{"compound": "chromium disilicide", "space_group": "P6422", "system": "point defect Si_Cr^{0}, in the chromium-rich limit, using a cell of 27 atoms", "method": "DFT (PBE)", "defect formation energy [eV]": 5.24}
{"compound": "Pt2Sn3 intermetallic", "space_group": "P63/mmc", "method": "DFT (PBE)", "electronic density of states near the Fermi level (within about 0.4 eV) [states/eV per atom]": 0.332}
{"compound": "ordered Ta0.5Nb0.5C", "space_group": "P-6m2", "system": "point defect P_C (next to 3 Nb and 3 Ta), biaxial ε∥ = +1.5% on (0001), 25% P", "method": "DFT (PBE)", "lattice parameter along the a axis [Å]": 3.101, "lattice constant c [Å]": 12.15, "average distance from the dopant site to its 6 nearest neighbors [Å]": 2.544, "relative variation of the volume per atom [%]": 6.288}
{"compound": "magnesium silicide", "space_group": "Fm-3m", "system": "point defect Li_i^{0}, 24 atoms per supercell", "method": "DFT (PBEsol)", "theoretical electronic gap between occupied and empty levels [eV]": 0.000}
{"compound": "BeZnO2 (beryllium zinc oxide)", "space_group": "I-42d", "system": "(110) surface, thickness t = 7.6 Å", "method": "DFT (PBE)", "specific surface energy [J/m^2]": 1.03}
{"compound": "ordered ZrSe1.5S0.5", "space_group": "P21", "method": "GFN1-xTB (tight binding)", "bulk modulus B0 [GPa]": 51}
{"compound": "Nb4S3Se2Te3", "space_group": "Pm", "method": "HSE06 hybrid DFT", "theoretical bandgap [eV]": 0.00}
{"compound": "ZrTi2N3 (zirconium titanium nitride)", "space_group": "Immm", "system": "(001) surface, thickness t = 9.2 Å", "method": "DFT-LDA", "electronic density of states near the Fermi level (within about 0.2 eV) [states/eV per atom]": 0.367}